Relaxed structures from a DFT study of interstitial O near the interface of Al2O3 on Ge(001)

They can include metastable forms and reference structures, such as a clean host or a free molecule. Learned potentials proposed many of the starting structures, and made any amorphous part.

A periodic cell (Al52Ge96H4O91, charge +1, net moment 1 μB), relaxed in r2SCAN:
243
Lattice="11.3521 0 0 0 11.3521 0 0.9681 0.4424 29.8057" pbc="T T T"
O 8.483 8.758 0.099
Ge 2.025 2.367 0.267
Ge 4.468 4.085 0.46
O 3.822 2.075 0.571
Ge 7.501 1.517 0.679
Ge 10.592 4.859 0.765
Ge 1.118 6.487 0.765
Ge 7.312 7.559 0.838
Ge 9.893 9.667 0.873
Ge 3.147 5.658 1.921
Ge 0.352 3.038 2.013
Ge 6.102 2.983 2.04
Ge 8.809 5.878 2.113
Ge 0.275 8.386 2.063
Ge 3.978 10.716 2.071
Ge 8.745 11.364 2.149
Ge 5.705 8.83 2.272
Ge 1.877 9.883 3.254
Ge 4.787 1.359 3.424
Ge 10.349 1.421 3.355
Ge 1.871 4.263 3.494
Ge 7.488 4.343 3.481
Ge 4.539 7.049 3.459
Ge 10.25 7.156 3.63
Ge 7.43 9.953 3.639
Ge 0.48 11.374 4.746
Ge 3.268 2.762 4.825
Ge 8.953 2.878 4.83
Ge 0.39 5.668 4.899
Ge 6.033 5.712 4.886
Ge 3.143 8.492 4.871
Ge 6.102 0.082 5.02
Ge 8.873 8.565 5.018
Ge 1.813 1.432 6.268
Ge 7.545 1.502 6.339
Ge 4.63 4.25 6.259
Ge 10.318 4.282 6.298
Ge 1.75 7.118 6.326
Ge 7.42 7.133 6.345
Ge 4.598 9.955 6.264
Ge 10.365 10.023 6.268
Ge 0.382 2.868 7.694
Ge 6.064 2.898 7.718
Ge 3.21 5.69 7.687
Ge 8.882 5.709 7.703
Ge 0.349 8.566 7.72
Ge 6.007 8.58 7.721
Ge 3.211 11.371 7.7
Ge 8.954 11.425 7.729
Ge 4.631 1.459 9.112
Ge 10.327 1.496 9.149
Ge 1.783 4.302 9.121
Ge 7.473 4.314 9.123
Ge 4.596 7.146 9.1
Ge 10.268 7.149 9.135
Ge 1.774 9.988 9.101
Ge 7.46 10.006 9.105
Ge 3.175 2.857 10.534
Ge 8.871 2.9 10.55
Ge 0.363 5.742 10.547
Ge 6.051 5.759 10.489
Ge 3.164 8.566 10.507
Ge 0.4 11.427 10.527
Ge 8.842 8.582 10.55
Ge 6.069 11.439 10.557
Ge 4.621 4.335 11.835
Ge 4.562 10.015 11.876
Ge 10.283 10.057 11.884
Ge 1.762 1.46 12.012
Ge 7.484 1.507 12.016
Ge 10.309 4.292 11.951
Ge 1.748 7.212 11.97
Ge 7.395 7.166 11.966
Ge 5.98 2.982 13.331
Ge 3.224 5.73 13.259
Ge 8.889 5.742 13.325
Ge 5.914 8.623 13.322
Ge 11.617 2.821 13.45
Ge 11.663 8.712 13.355
Ge 3.193 11.375 13.413
Ge 8.999 11.468 13.415
Ge 1.841 4.28 14.636
Ge 7.399 10.06 14.6
Ge 10.23 7.27 14.697
Ge 4.678 1.446 14.756
Ge 7.487 4.316 14.756
Ge 4.492 7.182 14.751
Ge 1.653 10.124 14.902
Ge 10.158 1.616 15.103
Ge 11.794 5.838 15.834
Ge 6.48 0.441 15.997
Ge 6.288 6.049 15.992
Ge 8.589 8.553 16.034
Ge 3.125 2.77 16.111
Ge 2.772 8.335 16.157
Ge 7.861 2.488 16.398
Ge 0.576 0.45 16.569
O 7.487 7.227 16.667
O 1.498 7.044 16.823
H 11.067 5.137 16.994
O 1.762 1.914 17.088
O 6.347 3.164 17.349
O 9.095 9.508 17.375
H 5.997 11.489 17.402
O 3.56 9.137 17.452
O 3.566 3.567 17.637
O 5.762 5.868 17.708
O 8.67 2.343 18.044
O 11.677 11.022 18.076
O 6.447 9.157 18.161
Al 5.203 4.254 18.389
Al 1.803 3.177 18.561
Al 0.962 6.78 18.587
Al 6.565 7.364 18.551
Al 4.758 9.196 18.675
O 1.652 5.108 18.794
Al 7.007 2.441 18.976
O 11.37 3.083 18.964
Al 8.316 9.393 18.975
O 5.731 1.307 19.175
O 1.231 8.358 19.161
O 10.716 6.235 19.318
O 8.108 7.598 19.378
Al 11.654 9.803 19.38
Al 9.827 2.245 19.529
O 5.027 7.705 19.569
O 6.555 3.983 19.706
O 4.324 4.824 19.808
O 10.021 9.194 19.831
O 4.414 10.428 19.894
Al 11.158 4.604 20.023
O 7.655 10.687 20.011
O 2.456 3.043 20.204
Al 5.973 11.33 20.188
O 8.058 1.927 20.334
Al 2.671 4.959 20.324
Al 9.747 7.463 20.317
O 10.204 0.721 20.532
O 9.725 3.766 20.668
O 1.308 10.734 20.676
Al 5.579 4.47 21.122
O 2.908 6.619 21.056
Al 3.05 10.523 21.056
Al 8.469 0.346 21.335
O 1.018 4.999 21.269
Al 4.478 7.542 21.263
Al 11.562 0.477 21.628
Al 8.363 3.154 21.602
O 5.606 6.167 21.687
O 11.124 7.421 21.709
O 8.723 7.024 21.803
Al 2.67 2.429 21.851
Al 1.353 6.651 21.91
O 6.23 11.591 21.95
O 3.406 0.702 21.98
O 4.506 3.351 22.037
O 3.458 9.045 21.977
O 6.193 8.563 22.087
O 0.907 1.939 22.284
O 7.207 4.245 22.321
Al 7.021 7.029 22.269
O 8.757 1.697 22.558
O 8.432 10.378 22.663
Al 4.873 0.67 23.017
Al 9.978 7.174 23.039
Al 6.703 9.902 23.113
O 11.212 10.935 23.136
O 2.51 3.298 23.469
O 1.702 6.734 23.566
Al 3.796 9.151 23.731
Al 4.228 3.521 23.784
O 5.065 10.449 23.83
O 7.326 6.488 23.938
Al 9.694 10.31 23.944
Al 0.818 2.757 23.995
Al 7.048 4.627 24.085
O 10.317 5.856 24.198
O 9.931 8.527 24.164
O 4.787 1.895 24.271
Al 8.806 1.875 24.268
O 4.415 7.686 24.323
O 10.226 2.946 24.375
O 5.236 4.829 24.5
Al 0.988 10.972 24.538
O 7.325 2.806 24.569
O 2.543 10.105 24.621
Al 12.066 6.002 24.694
O 7.073 9.155 24.843
O 1.241 1.304 25.017
O 8.986 11.615 24.989
O 12.121 4.303 25.123
Al 9.879 4.455 25.338
Al 4.843 6.421 25.375
Al 7.577 7.496 25.373
O 8.105 4.771 25.644
O 11.183 10.131 25.587
Al 10.633 8.347 25.919
Al 5.16 1.535 26.001
O 6.544 0.421 26.145
O 11.941 7.119 26.058
Al 7.279 3.297 26.33
Al 6.381 10.023 26.282
O 3.675 0.684 26.412
O 8.975 7.695 26.413
Al 3.201 10.252 26.353
O 6.272 6.895 26.461
O 2.677 3.211 26.611
O 3.632 6.053 26.597
Al 2.064 1.537 26.68
Al 8.36 11.727 26.732
O 5.642 3.009 26.808
O 8.472 2.189 26.924
Al 12.154 3.915 26.896
O 10.359 4.085 27.004
O 2.673 8.649 26.965
O 4.83 9.682 26.968
Al 2.023 7.001 27.206
O 1.657 11.096 27.234
O 7.867 10.025 27.345
Al 11.239 10.621 27.437
O 11.913 2.25 27.494
Al 3.259 4.579 27.48
O 9.96 0.443 27.579
O 1.583 5.265 27.701
O 10.645 8.968 27.652
Al 10.107 2.32 27.755
Al 8.919 8.709 27.953
Al 6.332 6.792 28.276
H 4.982 0.564 28.368
Al 3.86 8.695 28.405
O 6.299 5.137 28.879
O 2.467 7.414 28.937
O 7.904 7.525 28.915
O 5.155 7.75 29.032
Al 2.117 11.133 29.004
O 2.621 1.442 29.086
O 3.642 4.269 29.19
H 11.016 4.92 29.211
O 11.765 10.795 29.317
O 3.332 10.038 29.416
O 7.22 1.058 29.548
O 9.675 2.638 29.45
Ge 5.469 0.864 29.758

A periodic cell (Al52Ge96H4O91, charge -1, net moment 1 μB), relaxed in r2SCAN:
243
Lattice="11.3521 0 0 0 11.3521 0 0.9681 0.4424 29.8057" pbc="T T T"
O 8.517 8.595 0.077
Ge 5.085 10.441 0.442
Ge 2.098 1.684 0.599
Ge 7.536 1.346 0.725
Ge 10.682 4.749 0.714
Ge 1.238 6.361 0.74
Ge 7.451 7.243 0.769
Ge 9.904 9.514 0.855
Ge 5.901 2.962 1.643
Ge 3.358 0.086 1.93
Ge 0.381 2.915 1.932
Ge 3.248 5.505 1.902
Ge 5.877 8.644 1.963
Ge 8.905 5.729 2.067
Ge 0.326 8.298 2.059
Ge 8.842 11.279 2.187
Ge 7.318 4.304 3.261
Ge 4.438 7.156 3.317
Ge 1.768 9.978 3.253
Ge 10.315 1.472 3.373
Ge 4.64 1.578 3.356
Ge 1.784 4.277 3.456
Ge 7.344 9.914 3.515
Ge 10.203 7.136 3.598
Ge 8.786 2.894 4.732
Ge 5.956 5.781 4.729
Ge 5.981 0.109 4.829
Ge 3.098 8.592 4.796
Ge 0.384 11.406 4.777
Ge 3.182 2.881 4.86
Ge 0.31 5.673 4.885
Ge 8.789 8.576 4.955
Ge 7.421 1.496 6.244
Ge 10.198 4.284 6.238
Ge 4.584 4.358 6.222
Ge 4.534 10.023 6.212
Ge 10.268 10.034 6.246
Ge 1.761 1.461 6.265
Ge 7.357 7.126 6.279
Ge 1.707 7.163 6.252
Ge 5.952 8.611 7.647
Ge 0.29 2.892 7.65
Ge 5.993 2.935 7.654
Ge 8.811 5.725 7.672
Ge 3.154 5.759 7.657
Ge 0.291 8.588 7.676
Ge 3.16 11.41 7.69
Ge 8.849 11.45 7.675
Ge 4.572 1.508 9.096
Ge 10.244 1.514 9.113
Ge 1.709 4.342 9.075
Ge 7.41 4.329 9.096
Ge 4.542 7.204 9.075
Ge 10.211 7.17 9.106
Ge 1.712 10.014 9.078
Ge 7.391 10.025 9.08
Ge 3.1 2.899 10.507
Ge 8.815 2.926 10.531
Ge 5.992 5.793 10.455
Ge 11.66 5.771 10.532
Ge 3.109 8.605 10.491
Ge 8.791 8.608 10.525
Ge 6.018 11.477 10.535
Ge 11.68 11.453 10.497
Ge 4.561 4.37 11.817
Ge 10.255 4.317 11.95
Ge 4.513 10.052 11.869
Ge 10.229 10.084 11.884
Ge 1.691 1.492 12.003
Ge 7.439 1.536 12.015
Ge 1.701 7.243 11.967
Ge 7.349 7.185 11.951
Ge 5.937 3.027 13.311
Ge 3.18 5.76 13.254
Ge 8.83 5.76 13.325
Ge 5.874 8.651 13.304
Ge 11.627 8.746 13.354
Ge 3.146 11.412 13.398
Ge 8.955 11.496 13.42
Ge 11.56 2.844 13.461
Ge 1.802 4.306 14.644
Ge 7.348 10.088 14.608
Ge 4.643 1.49 14.738
Ge 10.185 7.297 14.69
Ge 7.444 4.324 14.786
Ge 4.468 7.2 14.757
Ge 1.632 10.155 14.926
Ge 10.116 1.628 15.157
Ge 11.761 5.875 15.836
Ge 6.452 0.5 15.991
Ge 6.253 6.065 16.007
Ge 8.552 8.583 16.039
Ge 3.105 2.802 16.126
Ge 2.77 8.363 16.156
Ge 7.922 2.492 16.407
Ge 0.556 0.461 16.581
O 7.459 7.249 16.688
O 1.482 7.065 16.828
H 11.045 5.18 17.007
O 1.751 1.94 17.114
O 6.394 3.193 17.394
O 9.091 9.522 17.382
H 5.937 11.513 17.376
O 3.577 9.129 17.469
O 3.584 3.567 17.661
O 5.753 5.881 17.737
O 8.704 2.347 18.094
O 11.69 11.036 18.105
O 6.464 9.185 18.193
Al 5.24 4.253 18.421
Al 1.817 3.178 18.598
Al 0.982 6.777 18.593
Al 6.585 7.383 18.56
Al 4.773 9.208 18.697
O 1.689 5.114 18.809
Al 7.058 2.468 19.009
O 11.386 3.092 19.028
Al 8.338 9.415 18.998
O 5.775 1.339 19.198
O 1.251 8.354 19.183
O 10.74 6.228 19.338
O 8.131 7.614 19.393
Al 11.688 9.811 19.398
Al 9.846 2.245 19.602
O 5.056 7.721 19.597
O 6.605 4.006 19.754
O 10.05 9.202 19.835
O 4.352 4.773 19.858
O 4.441 10.463 19.899
O 7.691 10.704 20.049
Al 11.173 4.61 20.079
O 2.469 3.041 20.249
Al 6.011 11.352 20.195
Al 2.697 4.965 20.342
Al 9.781 7.473 20.322
O 8.089 1.946 20.4
O 10.211 0.747 20.642
O 1.34 10.752 20.701
O 9.755 3.772 20.755
O 2.959 6.624 21.064
Al 3.089 10.554 21.073
Al 5.612 4.434 21.173
O 1.057 5.023 21.292
Al 4.531 7.542 21.301
Al 8.427 0.373 21.438
Al 11.595 0.474 21.69
Al 8.391 3.151 21.685
O 5.649 6.144 21.688
O 11.177 7.451 21.703
O 8.787 6.981 21.801
Al 2.707 2.426 21.899
Al 1.404 6.684 21.913
O 6.296 11.651 21.948
O 3.464 0.706 22.029
O 3.498 9.068 21.965
O 4.556 3.29 22.099
O 6.274 8.541 22.078
Al 7.078 6.987 22.256
O 0.962 1.923 22.355
O 7.205 4.192 22.411
O 8.686 1.721 22.697
O 8.466 10.377 22.726
Al 10.051 7.145 23.038
Al 4.954 0.692 23.051
Al 6.767 9.834 23.167
O 11.274 10.938 23.199
O 2.559 3.283 23.532
O 1.776 6.771 23.561
Al 3.841 9.174 23.712
O 5.138 10.445 23.814
Al 4.276 3.468 23.85
O 7.364 6.435 23.907
Al 9.756 10.307 24.003
Al 0.882 2.703 24.094
Al 7.099 4.584 24.182
O 10.466 5.823 24.157
O 4.489 7.67 24.155
O 9.965 8.5 24.154
O 4.86 1.862 24.39
Al 8.786 1.903 24.43
O 10.286 2.904 24.44
O 5.261 4.774 24.568
O 2.61 10.1 24.643
Al 1.048 10.977 24.622
Al 0.854 5.976 24.703
O 7.302 2.844 24.839
O 7.114 9.09 24.86
O 9.023 11.598 25.049
O 1.337 1.29 25.129
O 0.835 4.283 25.208
Al 4.775 6.417 25.268
Al 10.043 4.454 25.356
Al 7.585 7.402 25.355
O 8.292 4.832 25.602
O 11.197 10.083 25.586
Al 10.632 8.277 25.897
Al 5.279 1.456 26.121
O 11.95 7.064 26.073
O 3.353 6.057 26.239
O 6.627 11.689 26.221
O 6.22 6.798 26.34
Al 6.473 9.936 26.327
O 8.985 7.613 26.377
Al 3.266 10.214 26.376
O 3.777 0.636 26.538
O 2.808 3.2 26.743
Al 7.513 3.535 26.667
Al 8.429 11.677 26.799
Al 2.183 1.505 26.919
O 4.89 9.581 26.914
O 8.576 2.158 26.958
Al 0.889 3.89 27
O 2.724 8.615 26.984
O 10.438 4.064 27.057
O 5.843 2.783 27.221
Al 2.028 6.995 27.19
O 1.693 10.983 27.21
Al 3.349 4.703 27.432
O 7.949 9.933 27.374
Al 11.268 10.519 27.44
O 11.975 2.229 27.558
O 10.661 8.865 27.624
O 10.034 11.733 27.619
Al 10.188 2.263 27.809
O 1.681 5.23 27.842
Al 8.941 8.555 27.959
Al 6.319 6.416 28.122
O 7.213 4.665 28.158
O 4.853 5.168 28.215
Al 3.997 8.553 28.381
Ge 5.728 3.717 28.859
O 2.617 7.304 28.914
O 7.994 7.271 28.861
O 5.385 7.662 28.904
H 5.619 10.461 28.872
O 2.522 1.211 29.003
Al 2.156 10.874 28.98
H 10.984 4.889 29.193
O 11.799 10.591 29.291
O 3.4 9.84 29.443
O 9.682 2.52 29.491
O 4.066 3.301 29.551
O 7.354 0.68 29.698

A periodic cell (Al52Ge96H4O91, charge -2), relaxed in r2SCAN:
243
Lattice="11.3521 0 0 0 11.3521 0 0.9681 0.4424 29.8057" pbc="T T T"
O 8.48 8.63 0.06
Ge 5.083 10.487 0.438
Ge 2.214 1.868 0.479
Ge 10.739 4.826 0.511
Ge 7.602 1.334 0.655
Ge 1.295 6.4 0.824
Ge 7.446 7.293 0.817
Ge 9.893 9.546 0.856
Ge 0.417 3.035 1.836
Ge 3.384 0.214 1.885
Ge 6.137 2.899 1.891
Ge 3.322 5.43 1.865
Ge 8.975 5.764 2.021
Ge 0.319 8.346 2.033
Ge 5.831 8.686 1.972
Ge 8.843 11.306 2.177
Ge 1.754 10.077 3.211
Ge 10.346 1.539 3.298
Ge 7.399 4.444 3.346
Ge 4.369 7.182 3.297
Ge 4.624 1.621 3.422
Ge 1.763 4.369 3.445
Ge 7.32 9.966 3.51
Ge 10.189 7.21 3.593
Ge 0.375 0.132 4.748
Ge 8.835 2.951 4.726
Ge 5.924 5.867 4.738
Ge 3.094 8.673 4.758
Ge 5.975 0.147 4.852
Ge 3.142 2.962 4.861
Ge 0.289 5.736 4.873
Ge 8.765 8.634 4.948
Ge 7.435 1.551 6.229
Ge 10.21 4.342 6.249
Ge 4.576 4.412 6.22
Ge 1.699 7.233 6.224
Ge 4.521 10.065 6.22
Ge 10.262 10.092 6.222
Ge 1.755 1.51 6.262
Ge 7.346 7.18 6.284
Ge 5.991 2.978 7.639
Ge 3.141 5.819 7.639
Ge 8.849 0.144 7.665
Ge 0.292 2.94 7.652
Ge 8.8 5.767 7.67
Ge 0.282 8.637 7.655
Ge 5.942 8.655 7.652
Ge 3.151 11.454 7.688
Ge 4.569 1.549 9.086
Ge 10.241 1.557 9.107
Ge 1.71 4.392 9.069
Ge 7.401 4.368 9.092
Ge 4.534 7.242 9.072
Ge 10.206 7.215 9.095
Ge 1.701 10.052 9.071
Ge 7.388 10.071 9.072
Ge 6.011 0.162 10.526
Ge 3.096 2.938 10.499
Ge 8.806 2.959 10.525
Ge 5.98 5.824 10.45
Ge 11.651 5.809 10.523
Ge 3.098 8.639 10.484
Ge 8.783 8.644 10.517
Ge 11.671 11.488 10.489
Ge 4.557 4.396 11.816
Ge 10.249 4.347 11.942
Ge 7.343 7.213 11.943
Ge 4.508 10.081 11.859
Ge 10.223 10.115 11.879
Ge 1.683 1.522 11.994
Ge 7.434 1.563 12.01
Ge 1.696 7.271 11.961
Ge 3.171 5.781 13.25
Ge 5.933 3.048 13.307
Ge 8.819 5.78 13.318
Ge 5.865 8.672 13.295
Ge 11.621 8.769 13.344
Ge 3.138 11.434 13.386
Ge 8.945 11.518 13.418
Ge 11.548 2.865 13.456
Ge 1.795 4.319 14.638
Ge 7.344 10.098 14.606
Ge 4.641 1.502 14.726
Ge 10.183 7.313 14.677
Ge 7.449 4.327 14.784
Ge 4.466 7.214 14.751
Ge 1.633 10.165 14.916
Ge 10.111 1.637 15.162
Ge 11.751 5.886 15.828
Ge 6.44 0.503 15.986
Ge 6.257 6.072 15.99
Ge 8.553 8.586 16.031
Ge 3.099 2.806 16.111
Ge 2.76 8.362 16.15
Ge 7.916 2.486 16.417
Ge 0.553 0.452 16.575
O 7.471 7.243 16.678
O 1.472 7.067 16.828
H 11.026 5.193 16.996
O 1.747 1.939 17.103
O 6.39 3.169 17.391
O 9.099 9.508 17.384
H 5.913 11.507 17.365
O 3.565 9.121 17.468
O 3.587 3.565 17.643
O 5.762 5.873 17.719
O 8.693 2.327 18.112
O 11.698 11.005 18.091
O 6.461 9.16 18.188
Al 5.242 4.246 18.403
Al 1.805 3.171 18.583
Al 0.976 6.756 18.597
Al 6.59 7.362 18.56
Al 4.769 9.177 18.686
O 1.691 5.099 18.797
Al 7.054 2.451 19.029
O 11.373 3.081 19.018
Al 8.356 9.387 19
O 5.775 1.316 19.21
O 1.253 8.329 19.189
O 10.735 6.203 19.347
O 8.133 7.592 19.397
Al 11.687 9.786 19.392
Al 9.835 2.232 19.612
O 5.052 7.692 19.589
O 6.6 4.003 19.729
O 4.354 4.785 19.829
O 10.057 9.165 19.844
O 4.443 10.422 19.894
O 7.705 10.688 20.025
Al 11.164 4.583 20.085
O 2.471 3.018 20.221
Al 6.019 11.308 20.177
Al 2.703 4.938 20.334
Al 9.776 7.439 20.35
O 8.078 1.936 20.432
O 10.212 0.717 20.615
O 1.331 10.717 20.691
O 9.761 3.739 20.776
O 2.949 6.592 21.082
Al 3.077 10.505 21.059
Al 5.62 4.43 21.151
O 1.062 4.974 21.281
Al 4.527 7.513 21.292
Al 8.45 0.344 21.432
Al 11.588 0.449 21.681
Al 8.418 3.11 21.748
O 5.641 6.125 21.696
O 11.158 7.373 21.734
O 8.769 6.951 21.822
Al 2.685 2.402 21.877
Al 1.395 6.616 21.941
O 6.292 11.564 21.941
O 3.445 0.675 21.973
O 4.541 3.303 22.04
O 3.495 9.028 21.973
O 6.243 8.494 22.106
O 0.947 1.901 22.336
Al 7.066 6.945 22.303
O 7.233 4.207 22.401
O 8.735 1.658 22.719
O 8.473 10.304 22.666
Al 4.92 0.632 22.993
Al 10.027 7.073 23.077
Al 6.753 9.835 23.132
O 11.264 10.88 23.17
O 2.554 3.269 23.494
O 1.737 6.667 23.591
Al 3.826 9.126 23.732
Al 4.277 3.483 23.787
O 5.109 10.412 23.805
O 7.39 6.424 23.966
Al 9.744 10.229 23.956
Al 0.871 2.716 24.102
Al 7.08 4.546 24.203
O 10.398 5.772 24.245
O 9.976 8.444 24.172
O 4.81 1.834 24.253
O 4.415 7.634 24.277
O 10.278 2.918 24.439
Al 8.801 1.861 24.49
O 5.252 4.814 24.484
O 2.579 10.047 24.634
Al 1.031 10.938 24.591
O 7.274 2.788 24.71
Al 12.153 5.914 24.757
O 7.102 9.128 24.844
O 9 11.486 24.991
O 1.329 1.253 25.071
O 0.895 4.238 25.238
Al 9.937 4.407 25.449
Al 4.799 6.383 25.364
Al 7.605 7.465 25.371
O 11.227 10.038 25.593
O 8.157 4.737 25.74
Al 10.704 8.231 25.938
Al 5.186 1.476 25.97
O 12.027 7.017 26.115
O 6.583 0.403 26.236
Al 6.413 9.983 26.305
O 3.727 0.618 26.437
O 6.241 6.941 26.408
O 9.012 7.611 26.399
Al 3.215 10.157 26.371
O 8.67 2.083 26.64
Al 7.349 3.311 26.639
O 3.658 5.798 26.577
O 5.478 3.093 26.679
Al 8.438 11.612 26.728
Al 2.16 1.492 26.826
O 2.782 3.186 26.815
O 4.85 9.638 26.922
O 2.757 8.498 26.979
Al 0.993 3.902 27.06
O 10.46 4.04 27.087
O 1.697 10.962 27.226
Al 2.154 6.779 27.316
O 7.901 9.914 27.344
Al 4.125 4.171 27.416
Al 11.268 10.511 27.439
O 11.964 2.178 27.461
O 10.002 11.689 27.58
Al 10.197 2.246 27.714
O 10.676 8.859 27.653
O 1.545 5.245 28.012
Al 8.95 8.581 27.964
Al 6.26 6.855 28.208
O 5.498 5.27 28.45
O 7.366 3.433 28.451
Al 3.878 8.644 28.454
O 7.947 7.292 28.875
H 5.549 10.565 28.875
O 2.535 1.321 28.99
O 2.683 7.326 28.997
Al 2.099 11.007 29.004
O 5.347 7.985 29.061
O 4.329 3.295 29.231
H 10.774 4.89 29.183
O 11.75 10.69 29.296
O 9.805 2.407 29.433
Ge 6.083 3.936 29.506
O 3.298 9.942 29.485
O 7.372 0.683 29.693
